Relaxed structures from a DFT study of these cases:
- the reaction YCl3* + TMEDA(g) → YCl3(TMEDA)* (TMEDA = tetramethylethylenediamine) at a top Y atom (originally bonded to 5 O) on bare bixbyite Y2O3(111)
- the reaction YCl3(TMEDA)* + 3 H* (on O) → Y vacancy holding 3 H + YCl3(TMEDA)(g) (TMEDA = tetramethylethylenediamine) at a top Y atom (originally bonded to 5 O) on bare bixbyite Y2O3(111)
- the reaction Y* + 3 HCl(g) + TMEDA(g) → Y vacancy holding 3 H + YCl3(TMEDA)(g) (TMEDA = tetramethylethylenediamine) at a top Y atom (originally bonded to 5 O) on bare bixbyite Y2O3(111)
- the etch reaction 1/2 Y2O3(s) + 3 HCl(g) + TMEDA(g) → YCl3(TMEDA)(g) + 1.5 H2O(g) (TMEDA = tetramethylethylenediamine) of bulk Y2O3 (Ia-3)
- a top Y atom (originally bonded to 5 O) carrying 3 Cl (the surface has 3 H on its O atoms) on bare bixbyite Y2O3(111)
- a top Y atom (originally bonded to 5 O) carrying 3 Cl and 1 TMEDA (the surface has 3 H on its O atoms; TMEDA = tetramethylethylenediamine) on bare bixbyite Y2O3(111)

They can include metastable forms and reference structures, such as a clean host or a free molecule. Learned potentials proposed many of the starting structures, and made any amorphous part.

A slab (C6Cl3H19N2O72Y48), relaxed in r2SCAN+rVV10 with the first 40 atoms held:
150
Lattice="14.9658 0 0 -7.4829 12.9608 0 0 0 27.5" pbc="T T F"
O -0.028 6.558 6
O -1.793 9.699 6
O 1.81 9.658 6
O 3.585 6.307 6.317
O -3.818 6.697 6.316
O 0.222 12.912 6.317
O 9.199 3.11 6.449
O 7.665 6.412 6.45
O 10.955 0.029 6.457
O 5.573 3.434 6.451
O 2.027 3.454 6.459
O 9.457 9.473 6.458
Y -0.003 8.639 6.75
Y 7.278 2.026 6.811
Y 9.565 5.29 6.811
Y 5.596 5.64 6.811
Y -1.866 5.791 6.893
Y 3.394 8.45 6.894
Y -1.538 11.675 6.894
Y 11.103 2.109 7.04
Y 3.754 2.286 7.041
Y 1.62 5.534 7.039
Y 7.582 8.562 7.041
Y -3.504 8.785 7.039
Y 1.873 11.597 7.039
Y 0.318 2.337 7.259
Y -5.621 11.512 7.259
Y 5.294 12.068 7.259
O 1.976 0.774 7.368
O 13.301 1.325 7.368
O 7.161 10.857 7.368
O 5.379 0.816 7.641
O 11.563 4.25 7.64
O 5.496 7.889 7.642
O -0.355 4.382 7.806
O 3.86 10.463 7.805
O -3.515 11.071 7.805
O -1.696 7.598 8.076
O 1.743 7.694 8.076
O -0.058 10.624 8.076
O 5.651 5.283 8.946
O 7.616 2.3 9.014
O 9.221 5.342 9.007
O 3.629 2.458 9.206
O 7.813 8.557 9.214
O 10.941 1.987 9.262
O 2.007 5.108 9.323
O 0.263 2.073 9.432
O -4.049 8.636 9.364
O -5.812 11.675 9.441
O 2.031 12.141 9.379
O 5.508 12.15 9.444
Y 5.588 1.303 9.823
Y 13.115 1.389 9.841
Y 11.136 4.269 9.762
Y 5.784 7.472 9.825
Y 2.124 0.891 9.884
Y 7.357 4.374 9.914
Y 7.197 10.646 9.858
Y 0.036 4.286 10.013
Y -3.747 10.783 10.015
Y 3.729 10.781 10.019
Y 3.924 4.465 10.185
Y 1.832 7.231 10.21
Y 9.389 7.278 10.24
Y -2.059 7.742 10.216
Y 0.253 10.878 10.236
Y 9.106 1.094 10.285
O -0.247 6.422 10.609
O 1.974 9.459 10.577
O -1.734 9.932 10.63
O 4.029 0.003 10.708
O -2.018 3.495 10.666
O 5.446 9.464 10.684
O 7.154 0.025 10.839
O -3.58 6.217 10.856
O 3.934 6.685 10.854
O 5.783 3.223 11.003
O 7.317 6.351 11.024
Cl 9.311 3.762 11.766
O 13.22 0.941 11.978
O 1.65 1.106 12.042
O 7.594 10.879 11.993
O 0.263 4.063 12.213
O -4.05 10.531 12.168
O 3.639 11.088 12.224
O 3.412 4.25 12.264
O 9.488 0.796 12.415
O 9.463 7.621 12.401
O 1.634 7.386 12.517
O -1.761 7.784 12.566
O 0.233 10.637 12.634
Y 2.162 9.525 12.789
Y -1.761 3.106 12.908
Y -0.164 6.149 12.857
Y -2.006 10 12.886
Y 5.597 9.926 12.994
Y -4.002 12.828 13.008
Y 3.632 6.394 13.115
Y -3.557 6.689 13.11
Y -0.077 12.869 13.068
Y 11.549 0.073 13.2
Y 5.422 3.288 13.169
Y 7.499 6.652 13.194
Y 7.512 12.81 13.155
Y 1.933 3.005 13.27
Y 9.169 9.796 13.308
O -2.067 5.171 13.583
O 5.674 5.459 13.602
O 3.99 8.511 13.555
O -2.025 12.081 13.591
O 7.234 2.079 13.655
O 3.816 1.949 13.789
O 7.239 8.646 13.758
O 11.449 2.192 13.892
O 5.726 11.873 14.02
O -5.694 11.873 14.056
O -0.069 2.044 14.258
Y 9.332 2.373 14.284
O -3.747 8.768 14.345
O 1.811 5.209 14.36
Cl 9.353 5.262 14.733
H -0.267 1.972 15.196
Cl 1.893 12.562 15.151
H 1.735 5.32 15.311
H -3.648 8.81 15.3
H 6.073 1.437 15.715
H 12.348 3.657 15.783
H 6.473 3.81 15.836
H 12.148 1.288 16.149
H 7.181 0.311 16.514
H 11.201 4.759 16.535
C 6.714 1.292 16.583
N 7.751 2.335 16.622
N 10.739 2.715 16.742
C 7.066 3.628 16.734
C 11.713 3.808 16.655
H 7.776 4.446 16.819
C 11.496 1.483 17
H 10.833 0.631 17.12
H 6.099 1.329 17.495
H 6.393 3.641 17.604
H 12.334 3.847 17.564
H 8.882 1.05 17.794
C 8.588 2.102 17.809
C 9.815 2.985 17.85
H 9.525 4.036 17.789
H 12.109 1.592 17.908
H 7.999 2.26 18.728
H 10.322 2.853 18.819

A slab (C6Cl3H19N2O72Y48), relaxed in r2SCAN+rVV10 with the first 40 atoms held:
150
Lattice="14.9658 0 0 -7.4829 12.9608 0 0 0 27.5" pbc="T T F"
O -0.028 6.558 6
O -1.793 9.699 6
O 1.81 9.658 6
O 3.585 6.307 6.317
O -3.818 6.697 6.316
O 0.222 12.912 6.317
O 9.199 3.11 6.449
O 7.665 6.412 6.45
O 10.955 0.029 6.457
O 5.573 3.434 6.451
O 2.027 3.454 6.459
O 9.457 9.473 6.458
Y -0.003 8.639 6.75
Y 7.278 2.026 6.811
Y 9.565 5.29 6.811
Y 5.596 5.64 6.811
Y -1.866 5.791 6.893
Y 3.394 8.45 6.894
Y -1.538 11.675 6.894
Y 11.103 2.109 7.04
Y 3.754 2.286 7.041
Y 1.62 5.534 7.039
Y 7.582 8.562 7.041
Y -3.504 8.785 7.039
Y 1.873 11.597 7.039
Y 0.318 2.337 7.259
Y -5.621 11.512 7.259
Y 5.294 12.068 7.259
O 1.976 0.774 7.368
O 13.301 1.325 7.368
O 7.161 10.857 7.368
O 5.379 0.816 7.641
O 11.563 4.25 7.64
O 5.496 7.889 7.642
O -0.355 4.382 7.806
O 3.86 10.463 7.805
O -3.515 11.071 7.805
O -1.696 7.598 8.076
O 1.743 7.694 8.076
O -0.058 10.624 8.076
O 5.642 5.277 8.948
O 7.623 2.29 9.022
O 9.22 5.333 9.013
O 3.638 2.454 9.209
O 7.809 8.555 9.222
O 10.935 1.991 9.267
O 2.015 5.11 9.315
O 0.262 2.069 9.433
O -4.051 8.629 9.36
O -5.81 11.665 9.439
O 2.027 12.147 9.386
O 5.505 12.15 9.447
Y 5.582 1.299 9.827
Y 11.162 4.271 9.761
Y 5.781 7.472 9.829
Y 2.125 0.881 9.886
Y 13.11 1.391 9.856
Y 7.343 4.377 9.911
Y 7.2 10.652 9.88
Y 0.039 4.294 10.002
Y -3.751 10.777 10.012
Y 3.732 10.779 10.014
Y 3.912 4.457 10.206
Y 1.837 7.228 10.207
Y 9.387 7.274 10.244
Y -2.057 7.739 10.213
Y 0.249 10.867 10.235
Y 9.105 1.097 10.275
O -0.242 6.437 10.594
O 1.972 9.463 10.575
O -1.737 9.929 10.634
O -1.996 3.492 10.659
O 5.434 9.463 10.686
O -3.438 12.949 10.7
O 7.168 0.021 10.863
O -3.576 6.214 10.853
O 3.936 6.679 10.862
O 5.79 3.212 11.026
O 7.308 6.342 11.031
Cl 9.314 3.814 11.767
O 1.666 1.047 12.016
O 13.091 0.954 12.003
O 7.573 10.879 12.01
O 0.291 4.109 12.181
O -4.068 10.517 12.161
O 3.617 11.103 12.223
O 3.402 4.244 12.284
O 9.46 7.598 12.409
O 9.483 0.903 12.458
O 1.639 7.391 12.508
O -1.759 7.777 12.559
O 0.227 10.629 12.646
Y 2.161 9.509 12.79
Y -1.601 3.082 12.948
Y -0.155 6.157 12.858
Y -2.042 9.975 12.891
Y 5.611 9.919 12.994
Y -4.034 12.822 13.008
Y 3.62 6.381 13.124
Y -3.544 6.669 13.105
Y -0.126 12.808 13.075
Y 11.538 0.007 13.235
Y 5.326 3.289 13.183
Y 7.507 6.635 13.203
Y 1.832 2.949 13.325
Y 9.141 9.812 13.298
Y 7.501 12.906 13.268
O 3.987 8.513 13.549
O -2.049 5.157 13.587
O 5.674 5.447 13.628
O -2.044 12.055 13.596
O 7.136 2.033 13.736
O 3.765 1.924 13.803
O 7.229 8.624 13.762
O 5.694 11.854 14.045
O -0.064 2.038 14.083
O 11.463 2.187 14.14
Y 9.163 2.387 14.116
O -5.704 11.863 14.073
O -3.734 8.76 14.336
O 1.777 5.236 14.357
Cl 9.457 5.217 14.719
H 11.584 2.323 15.126
Cl 1.935 12.557 15.141
H 1.682 5.321 15.31
H -3.639 8.807 15.291
H 6.525 1.7 16.136
H -1.329 3.096 16.119
H 7.076 4.045 16.318
H -2.51 4.399 16.343
H 13.094 0.899 16.476
H 7.663 0.476 16.713
N 8.401 2.46 16.734
N 11.758 2.472 16.811
C 12.835 3.467 16.763
C 7.295 1.485 16.874
H 11.545 0.397 17.148
C 7.817 3.771 17.071
H 8.573 4.549 17.093
C 12.312 1.17 17.188
H 10.488 3.966 17.479
H 9.659 1.044 17.599
C 9.429 2.1 17.742
C 10.71 2.926 17.731
H -1.715 3.656 17.765
H 6.865 1.551 17.883
H 7.321 3.721 18.051
H 12.747 1.196 18.199
H 8.972 2.194 18.74
H 11.113 2.933 18.759

A slab (C6Cl3H19N2O72Y48), relaxed in r2SCAN+rVV10 with the first 40 atoms held:
150
Lattice="14.9658 0 0 -7.4829 12.9608 0 0 0 27.5" pbc="T T F"
O -0.028 6.558 6
O -1.793 9.699 6
O 1.81 9.658 6
O 3.585 6.307 6.317
O -3.818 6.697 6.316
O 0.222 12.912 6.317
O 9.199 3.11 6.449
O 7.665 6.412 6.45
O 10.955 0.029 6.457
O 5.573 3.434 6.451
O 2.027 3.454 6.459
O 9.457 9.473 6.458
Y -0.003 8.639 6.75
Y 7.278 2.026 6.811
Y 9.565 5.29 6.811
Y 5.596 5.64 6.811
Y -1.866 5.791 6.893
Y 3.394 8.45 6.894
Y -1.538 11.675 6.894
Y 11.103 2.109 7.04
Y 3.754 2.286 7.041
Y 1.62 5.534 7.039
Y 7.582 8.562 7.041
Y -3.504 8.785 7.039
Y 1.873 11.597 7.039
Y 0.318 2.337 7.259
Y -5.621 11.512 7.259
Y 5.294 12.068 7.259
O 1.976 0.774 7.368
O 13.301 1.325 7.368
O 7.161 10.857 7.368
O 5.379 0.816 7.641
O 11.563 4.25 7.64
O 5.496 7.889 7.642
O -0.355 4.382 7.806
O 3.86 10.463 7.805
O -3.515 11.071 7.805
O -1.696 7.598 8.076
O 1.743 7.694 8.076
O -0.058 10.624 8.076
O 5.649 5.283 8.946
O 7.615 2.299 9.013
O 9.222 5.341 9.007
O 3.629 2.459 9.206
O 7.814 8.559 9.213
O 10.941 1.986 9.263
O 2.008 5.109 9.324
O 0.264 2.073 9.431
O -4.049 8.635 9.363
O -5.812 11.676 9.442
O 2.031 12.139 9.378
O 5.508 12.151 9.444
Y 5.588 1.303 9.823
Y 13.117 1.391 9.84
Y 11.134 4.267 9.763
Y 5.785 7.473 9.825
Y 2.125 0.891 9.886
Y 7.357 4.374 9.913
Y 7.198 10.647 9.859
Y 0.037 4.288 10.012
Y -3.746 10.783 10.016
Y 3.73 10.78 10.019
Y 3.925 4.465 10.187
Y 1.833 7.232 10.211
Y 9.39 7.278 10.238
Y -2.06 7.74 10.216
Y 0.252 10.874 10.236
Y 9.103 1.091 10.283
O -0.246 6.424 10.609
O 1.976 9.46 10.578
O -1.736 9.929 10.629
O 4.029 0.004 10.71
O -2.017 3.497 10.664
O 5.448 9.464 10.685
O 7.151 0.02 10.834
O -3.582 6.214 10.858
O 3.935 6.687 10.853
O 5.786 3.222 11.006
O 7.32 6.353 11.019
Cl 9.301 3.76 11.766
O 13.227 0.943 11.977
O 1.652 1.108 12.044
O 7.595 10.879 11.995
O 0.266 4.067 12.213
O -4.052 10.531 12.167
O 3.641 11.09 12.222
O 3.415 4.253 12.266
O 9.484 0.789 12.411
O 9.465 7.623 12.4
O 1.634 7.389 12.519
O -1.764 7.78 12.564
O 0.228 10.628 12.631
Y 2.163 9.528 12.792
Y -1.758 3.112 12.906
Y -0.162 6.152 12.857
Y -2.011 9.994 12.888
Y 5.598 9.927 12.995
Y -4 12.83 13.011
Y 3.636 6.396 13.114
Y -3.558 6.685 13.111
Y -0.081 12.858 13.067
Y 11.552 0.077 13.19
Y 5.43 3.288 13.174
Y 7.503 6.655 13.188
Y 7.514 12.812 13.155
Y 1.936 3.009 13.272
Y 9.17 9.799 13.31
O -2.064 5.172 13.592
O 5.678 5.467 13.59
O 3.991 8.515 13.556
O -2.028 12.074 13.596
O 7.224 2.05 13.672
O 3.818 1.954 13.791
O 7.239 8.646 13.763
O 11.437 2.209 13.859
O 5.725 11.877 14.017
O -5.692 11.874 14.058
O -0.069 2.046 14.261
Y 9.327 2.357 14.276
O -3.744 8.769 14.343
O 1.814 5.209 14.362
Cl 9.352 5.255 14.738
Cl 1.884 12.538 15.135
H -0.252 1.983 15.203
H 1.733 5.32 15.313
H -3.644 8.804 15.299
H 5.891 3.164 15.765
H 12.428 1.464 15.923
H 12.006 3.852 15.905
H 6.463 1.017 16.044
H 7.033 4.517 15.999
C 6.653 3.588 16.42
N 7.722 2.597 16.596
H 11.312 0.361 16.738
N 10.74 2.394 16.728
C 11.769 1.347 16.781
C 11.434 3.685 16.819
C 7.062 1.319 16.904
H 10.723 4.501 16.921
H 7.79 0.539 17.106
H 6.158 3.801 17.379
H 8.802 4.086 17.564
H 12.357 1.427 17.708
C 8.56 3.032 17.724
H 12.112 3.695 17.687
H 6.399 1.432 17.775
H 9.585 1.157 17.928
C 9.828 2.219 17.864
H 7.989 2.975 18.665
H 10.328 2.49 18.809
